Computed values

Within hybrid DFT (HSE06), the As–Fe complex (As_N–Fe_Ga) in wurtzite gallium nitride (in its lowest form at each charge) (remark: not checked against measurements) is found to have a lowest principal elastic dipole moment at charge +1 and EF = Ev (positive sign: defect expands the lattice) of 11.0 eV, a second-largest principal value of the elastic dipole tensor Pij at q = +1 with the Fermi level at the valence band edge (positive sign for expansion) of 24.1 eV and a highest elastic dipole principal value for the defect with charge +1, Fermi level at the top of the valence band (expansion positive) of 24.1 eV.
Within DFT (r2SCAN), the •Si≡Si3 defect near the HfSiO₄/Si(001) interface (0.6 Å into the Si from interface 1, the upper (001) face of Si against HfSiO4, total charge 0, reaction: Si-H → H in one of that atom's back bonds) (remark: one path at one site in one model; the same calculation in HSE06 missed its lab check) is found to have a forward reaction barrier of 1.68 eV, a backward barrier of 0.11 eV and an energy of reaction (final minus initial state) of 1.58 eV.
C on O's site next to Zn on Al's site in alpha-Al2O3 in R-3c (charge 0, spin 1/2, about C1 symmetry, nucleus: Al with 6 O at 1.83 to 1.98 Å, 2.89 Å from the atom with the most spin) was studied in r2SCAN on HSE06 geometries (remark: this charge is never the stable one; the isotropic part lacks core polarization), where its ²⁷Al isotropic hyperfine coupling constant equals 20.7 MHz and its axial part b of the aluminum-27 hyperfine interaction (A∥ = A_iso + 2b) equals 1.70 MHz.
Within r2SCAN ΔSCF, an O atom (neighbours Ga at 1.87 Å (which has 4 O), Ga at 1.98 Å (4 O), Zn at 2.05 Å (3 O), In at 2.18 Å (5 O); 2.54 Å from the defect) at an O vacancy (charge 0; the missing O was bonded to 2 In, 1 Ga and 1 Zn; nearest metals Zn at 1.7 Å, Ga at 1.7 Å, In at 2.4 Å, In at 2.4 Å and Ga at 3.3 Å) in amorphous In-Ga-Zn-O (In:Ga:Zn = 4:1:1) (remark: not checked against measurements; a learned potential made the glass) is found to have an EB(O 1s) − ⟨EB(O 1s, defect-free film)⟩ of 0.96 eV.
Within DFT (r2SCAN), an O atom (bonded to 2 In and 1 Zn; 2.67 Å from the defect) at an O vacancy with one H 2.3 Å away (charge -1; as H on metal; the missing O was bonded to 1 In, 1 Ga and 1 Zn; the metals nearest to the vacant site are Ga at 1.6 Å, In at 1.8 Å, Zn at 2.6 Å, Zn at 2.9 Å and Ga at 3.4 Å) in amorphous In-Ga-Zn oxide (In:Ga:Zn = 2:1:1) (remark: not checked against measurements; a learned potential made the glass; metals trap two of the electrons, and in HSE06 such forms are almost never as stable as charge +1; without the cell's charged background, about 0.2 eV higher per unit of positive charge; with the core hole its sign may differ) is found to have an initial-state O 1s binding energy relative to the average for oxygen in the defect-free film of -0.35 eV and a ΔEB(O 1s, initial state) with respect to the same site in the defect-free cell of -0.20 eV.
Within RPBE on rescaled r2SCAN geometries, one O atom captured by the Si monovacancy in hexagonal vanadium disilicide (VSi₂) in P6₂22 (O next to 1 Si and 2 V, including the vacancy's formation, O taken from O2 gas, removed Si referred to the pure element) (remark: not checked against measurements) is found to have a solution energy E_sol excluding zero-point energy of 0.80 eV and a solution energy with zero-point vibrational energy (ZPVE) evaluated at the r2SCAN level of 0.84 eV.
Within binary-encounter-Bethe (BEB) theory on G0W0 levels//ωB97X-D3(BJ), gaseous ReO3H (name: hydridotrioxorhenium) (remark: not checked against measurements) is found to have a Maxwellian EII rate coefficient at kT_e = 2 eV of 6.7e-17 m³/s, a Maxwellian EII rate coefficient at kT_e = 3 eV of 8.5e-16 m³/s, a Maxwellian EII rate coefficient at kT_e = 5 eV of 7.6e-15 m³/s and a Maxwellian EII rate coefficient at kT_e = 10 eV of 4.9e-14 m³/s.
Within RPBE//rev-vdW-DF2, the reaction CH₄* → CH₃* + H* on Ru(10-15) precovered with 7.4 CH₃ per nm² (1.35 nm² cell) (remark: not checked against measurements) is found to have a reaction energy E_rxn, non-interacting separate adsorbates of 1.17 eV.